Computed values

Formula & Space group & System & Theory & Energy of formation [eV per atom] \\
\hline
W3TaTi22Sc7N33 & Cm, monoclinic & - & r²SCAN & -1.80 \\
Na2Ca2S3O12 & I2_13, cubic & - & PBEsol & -2.10 \\
ScNa3Ge2Se6 & P312, trigonal & - & r2SCAN+rVV10 & -1.11 \\
TiFe15CdGe7O32 & Cm, monoclinic & - & r2SCAN+U & -1.76 \\
CuRb2I3 & Pnma, orthorhombic & - & r²SCAN & -1.21 \\
Ca4Bi4UO13 & P4/m & - & r2SCAN+rVV10 & -2.31 \\
BaGe4O9 (barium tetragermanate) & C2, monoclinic & spin polarization neglected & r²SCAN & -2.07 \\
GaN3O6 & R-3c, rhombohedral & - & r²SCAN & -0.44 \\
Sc10RbO3 & R3m, rhombohedral & - & r²SCAN & -1.27 \\
MoTiN2 & P6_3/mmc, hexagonal & - & r²SCAN & -1.12 \\
ordered Na2Ba0.75Sr0.25MgP2O8 & P-3, trigonal & - & PBEsol & -2.64 \\
Zn2Sr3As2S2 & C2/c, monoclinic & - & r2SCAN+rVV10 & -1.42 \\